DFT results

Ru1 Y2 Zn2 (No. 139) by PET-OMat-S (machine-learned potential) → bulk modulus B_0 71 GPa
Ag4 Pd1 Sr1 (No. 216) by GGA-PBEsol → atomic volume 19.4 Å³/atom
Co1 Ni1 Zr2 (No. 11) by MACE-MPA-0 (machine-learned potential) → E_f -0.40 eV/atom
Ga1 V5 (No. 65) by MS-B86bl → E_f -0.16 eV/atom